DFT results

r²SCAN+rVV10 run on In4Te3 [Pnnm] finished: net moment = 0.00 μB/atom
r²SCAN+rVV10 run on SrTeS2 [P-421m] finished: net moment = 0.00 μB/atom
DFT-r2SCAN run on Zr7Ir3 [P4/mbm] finished: net moment = 0.00 μB/atom
DFT-r2SCAN run on RbGaO2 [I-42d] finished: net moment = 0.00 μB/atom
r²SCAN+rVV10 run on In2GaAlSe6 (indium gallium aluminum selenide) [#6] finished: net moment = 0.00 μB/atom
r²SCAN+rVV10 run on TiP2S6 [#43] finished: net moment = 0.00 μB/atom
r²SCAN+rVV10 run on HfBr2Cl2 [#13] finished: net moment = 0.00 μB/atom
DFT-PBEsol run on LiLuRh2 [Fm-3m] finished: net moment = 0.00 μB/atom
DFT-r2SCAN run on Cu2ZnS3 (copper zinc sulfide) [#194] finished: net moment = 0.00 μB/atom
r²SCAN+rVV10 run on Nb2O3Br4 [#5] finished: net moment = 0.00 μB/atom
r²SCAN+rVV10 run on Cs3BiF6 (cesium bismuth fluoride) [#225] finished: net moment = 0.00 μB/atom
DFT-r2SCAN run on Li4AgF5 [C2/m] finished: net moment = 0.00 μB/atom
DFT-r2SCAN run on Ba6WO6(O2)3 [R-3] finished: net moment = 0.00 μB/atom
DFT-PBE run on ThPd2 [I4/mmm] finished: net moment = 0.00 μB/atom
DFT-PBEsol run on KCa4(BO3)3 [#40] finished: net moment = 0.00 μB/atom
DFT-r2SCAN run on intermetallic Os2Ir3PtBe3 [#107] finished: net moment = 0.00 μB/atom
r²SCAN+rVV10 run on Hf4PdAl [I422] finished: net moment = 0.00 μB/atom
DFT-PBEsol run on YTh3 [P-6m2] finished: net moment = 0.00 μB/atom
r²SCAN+rVV10 run on Mg3As2 [I-42d] finished: net moment = 0.00 μB/atom
r²SCAN+rVV10 run on K2Na(BF4)3 [C2] finished: net moment = 0.00 μB/atom
r²SCAN+rVV10 run on GeF2 [P212121] finished: net moment = 0.00 μB/atom
DFT-r2SCAN run on ScRh3C [Pm-3m] finished: net moment = 0.00 μB/atom
DFT-PBE run on intermetallic KHg2Sn2 [#139] finished: net moment = 0.00 μB/atom
DFT-r2SCAN run on PtGe2O6 [P-31m] finished: net moment = 0.00 μB/atom
r²SCAN+rVV10 run on SrGeSeS [#4] finished: net moment = 0.00 μB/atom
DFT-HSE06 run on Na2CaSbH [#123] finished: net moment = 0.00 μB/atom
DFT-r2SCAN run on RbPN2 [#122] finished: net moment = 0.00 μB/atom
DFT-r2SCAN run on Bi2SiO5 [#63] finished: net moment = 0.00 μB/atom
DFT-r2SCAN run on BaFe4Sb12 (barium iron antimonide) [#204] finished: net moment = 0.00 μB/atom
r²SCAN+rVV10 run on RbAuI3 (rubidium gold iodide) [#12] finished: net moment = 0.00 μB/atom
DFT-r2SCAN run on LaBi(BO3)2 [#1] finished: net moment = 0.00 μB/atom
DFT-r2SCAN run on Ba2RhGe (barium rhodium germanide) [#129] finished: net moment = 0.12 μB/atom